## BaSeS (Cccm)
r²SCAN+rVV10 shifted to the HSE06 gap results
maximum theoretical PV efficiency for a 0.5-micrometer-thick absorber (direct absorption only): 15.7 %

## Ta(PO4)2 (Pnma)
r²SCAN shifted to the HSE06 gap results
maximum theoretical PV efficiency for a 0.5-micrometer-thick absorber (direct absorption only): 30.9 %